Simulation summary

## bare Ru(0001) versus hydroxylated monoclinic HfO2(-111), with 2.3 terminal OH and 2.3 bridging OH per nm², initial uptake of bis(cyclopentadienyl)ruthenium with no inhibitor, precursor at 10 Pa
transition-state theory on r²SCAN+rVV10 (no better than guessing on published processes) results
remark: this method missed its lab check on sticking probabilities; first steps on ideal surfaces, not a film's selectivity; the reference surface relaxed to a lower form; this approach missed its lab check on selectivity; uptake on Ru(0001) may be too high; uptake on crystalline HfO2 may be too high
log10 of the uptake rate on Ru(0001) over that on crystalline HfO2 (150 °C): 18.2
log10 of the uptake rate on Ru(0001) over that on crystalline HfO2 (250 °C): 15.4
log10 of the uptake rate on Ru(0001) over that on crystalline HfO2 (350 °C): 13.6